Calculated properties

Within optB88-vdW, the (001) face of beta-LiSn in I41/amd (film thickness 4.3 Å) is found to have a γ_surf of 0.57 J/m2.